First-principles data

## amorphous indium gallium zinc oxide with an atomic ratio of In:Ga:Zn = 2:1:1, In atom (neighbours O at 2.14, 2.16, 2.19 and 2.20 Å; H at 1.95 Å; nearest metal Zn at 2.86 Å; 1.84 Å from the defect) with the most spin in its sphere at an O vacancy holding one H (charge 0; as H on metal; the missing O was bonded to 3 In and 1 Zn; nearest metals In at 1.8 Å, Zn at 2.1 Å, In at 2.2 Å, In at 2.4 Å and Ga at 3.3 Å)
HSE06 on r²SCAN geometries results
remark: a learned potential made the glass; it may ionize in a larger cell; this form is never the stable one in HSE06
Ns↑ − Ns↓ in the atom's PAW sphere: 0.061 electrons
p-electron spin moment of the atom within its PAW sphere: 0.061 electrons
d component of the site-projected spin magnetisation (PAW sphere): 0.016 electrons

## gallium zinc oxide (amorphous, 5 Ga per 1 Zn), Ga atom (neighbours O at 1.92, 1.94, 1.96, 2.01 and 2.02 Å; nearest metal Ga at 3.00 Å; 3.81 Å from the defect) at an O vacancy (charge +1; the missing O was bonded to 2 Ga and 1 Zn; nearest metals Ga at 1.6 Å, Ga at 1.7 Å, Zn at 2.2 Å, Ga at 2.9 Å and Ga at 3.2 Å)
HSE06 on r²SCAN geometries results
remark: a learned potential made the glass; this form is never the stable one in HSE06
Ns↑ − Ns↓ in the atom's PAW sphere: 0.003 electrons
p-electron spin moment of the atom within its PAW sphere: 0.003 electrons
d component of the site-projected spin magnetisation (PAW sphere): 0.001 electrons

## low-density a-InGaZnO4 model with ρ = 5.24 g·cm⁻³, O atom (neighbours Ga at 1.82 Å (which has 3 O), Zn at 1.86 Å (3 O), In at 2.26 Å (5 O); 2.61 Å from the defect) at an O vacancy (charge +1; the missing O was bonded to 2 Ga and 2 Zn; nearest metals Ga at 1.7 Å, Ga at 1.9 Å, Zn at 2.5 Å, Zn at 3.3 Å and Zn at 3.7 Å)
LAK on r²SCAN geometries results
remark: a learned potential made the glass; this form is never the stable one in HSE06
Ns↑ − Ns↓ in the atom's PAW sphere: 0.004 electrons
p-electron spin moment of the atom within its PAW sphere: 0.061 electrons

## gallium zinc oxide (amorphous, 1 Ga per 1 Zn), O atom (neighbours Ga at 1.82 Å (which has 3 O), Ga at 1.88 Å (4 O), Zn at 2.03 Å (3 O); 2.59 Å from the defect) at an O vacancy (charge +1; the missing O was bonded to 2 Ga and 2 Zn; nearest metals Ga at 1.9 Å, Zn at 1.9 Å, Zn at 2.5 Å, Zn at 3.0 Å and Ga at 3.1 Å)
r2SCAN meta-GGA results
remark: a learned potential made the glass; this form is never the stable one in HSE06
Ns↑ − Ns↓ in the atom's PAW sphere: 0.010 electrons
p-electron spin moment of the atom within its PAW sphere: 0.076 electrons